DFT results

Q: What does DFT-LDA give for the (100) surface of NaAlI4 [I-4] (10.7 Å film)?
A: The electron affinity χ is 2.98 eV.

Q: What does r2SCAN+D4 give for the CdZnS2(010) surface [Cm] (9.8 Å film)?
A: The electron affinity χ is 3.85 eV.

Q: What does hybrid DFT (HSE06) give for the MgCdSeTe(11-20) surface [R3m] (8.8 Å film)?
A: The electron affinity χ is 3.44 eV.

Q: What does DFT (PBEsol) give for the CsAuSe3(001) surface [C2/c] (7.1 Å film)?
A: The electron affinity χ is 3.47 eV.

Task: estimate the TM result for the KGaPo2(101) surface [I4/mcm] (11.0 Å film).
Answer: electron affinity χ 3.37 eV

Q: What does DFT-LDA give for a two-dimensional (2D) nanosheet of ScInSnF6 [P3] (2 layers) (remark: doubtful)?
A: The electron affinity χ is 5.70 eV.

Q: What does HISS give for the CsMnBr3(10-10) surface [P63/mmc] (19.6 Å film) (remark: not the ground state)?
A: The electron affinity χ is 1.57 eV.

Task: estimate the optB88-vdW result for the CsLaSTe(11-20) surface [R3m] (6.7 Å film).
Answer: electron affinity χ 2.53 eV

Task: estimate the vdW-DF3-opt2 result for the YTaN2O(010) surface [Pmc21] (6.1 Å film).
Answer: electron affinity χ 3.82 eV

Q: What does hybrid DFT (HSE06) give for a (010) film of Sr2Zn3O5 (about 8 Å thick (on the ordered crystal's own axes))?
A: The electron affinity χ is 2.26 eV.

Q: What does DFT-LDA give for the (11-20) surface of Cs5CuSb2 [R-3m] (6.3 Å film)?
A: The electron affinity χ is 0.44 eV.

Task: estimate the DFT (r2SCAN) result for the BaNCOI(001) surface [Pnma] (17.7 Å film).
Answer: electron affinity χ 1.20 eV

Task: estimate the HISS result for the Hg2ZnO3(100) surface [Cmc21] (15.8 Å film).
Answer: electron affinity χ 4.89 eV

Task: estimate the hybrid DFT (HSE06) result for the (11-20) surface of HgSbAs [R3m] (9.7 Å film).
Answer: electron affinity χ 3.83 eV

Task: estimate the DFT (r2SCAN) result for the (11-20) surface of MgCd2Sn2Se5 [R3m] (8.1 Å film).
Answer: electron affinity χ 4.09 eV

Q: What does DFT (r2SCAN) give for the Ga2AlP3(010) surface [Cc] (17.3 Å film)?
A: The electron affinity χ is 4.24 eV.

Q: What does HISS give for silicon incorporated on the phosphorus sublattice in a sheet of P2WO8 (1 in 6) (remark: doubtful)?
A: The electron affinity χ is 8.64 eV.

Task: estimate the HSE06+D3 result for a two-dimensional (2D) nanosheet of AsNbO4 [P-1] (1 layer).
Answer: electron affinity χ 2.94 eV

Task: estimate the DFT (PBEsol) result for the CsCaI3(10-10) surface [R-3c] (5.0 Å film).
Answer: electron affinity χ 2.30 eV

Task: estimate the DFT (PBEsol) result for the TlCdBr3(010) surface [Pnma] (6.1 Å film).
Answer: electron affinity χ 3.44 eV

Q: What does hybrid DFT (HSE06) give for the (100) surface of Hg2ZnSTe2 [I-4m2] (4.3 Å film)?
A: The electron affinity χ is 3.81 eV.

Q: What does hybrid DFT (HSE06) give for the BaAg2HfSe4(001) surface [I222] (4.2 Å film)?
A: The electron affinity χ is 2.96 eV.

Q: What does HISS give for the YZnAsO(11-20) surface [R-3m] (5.9 Å film)?
A: The electron affinity χ is 2.73 eV.

Q: What does rev-vdW-DF2 give for a two-dimensional (2D) nanosheet of Ge2SSe [Pmc21] (2 layers) (remark: doubtful)?
A: The electron affinity χ is 3.64 eV.

Task: estimate the hybrid DFT (HSE06) result for the (010) surface of ZrSSe [Pnma] (5.8 Å film).
Answer: electron affinity χ 3.98 eV

Q: What does rev-vdW-DF2 give for a two-dimensional (2D) nanosheet of SiSb2Te4 [R-3m] (1 layer)?
A: The electron affinity χ is 4.28 eV.

Task: estimate the hybrid DFT (HSE06) result for the (100) surface of RbSrSb [P4/nmm] (5.6 Å film).
Answer: electron affinity χ 1.52 eV

Q: What does HISS+SOC give for a sheet of Hf2S3Te [C2/m] (4 layers) (remark: doubtful: this k-mesh is coarse for a metal)?
A: The electron affinity χ is 4.89 eV.

Task: estimate the LAK result for the MgSO4(110) surface [I41/amd] (11.6 Å film).
Answer: electron affinity χ 2.45 eV

Q: What does HISS give for the ZrNH(110) surface [F-43m] (8.8 Å film)?
A: The electron affinity χ is 2.45 eV.

Q: What does DFT (PBEsol) give for the Tl2HgBr4(001) surface [C2/m] (7.7 Å film)?
A: The electron affinity χ is 3.41 eV.

Task: estimate the DFT (r2SCAN) result for the MgCdSSe(11-20) surface [P3m1] (6.3 Å film).
Answer: electron affinity χ 3.49 eV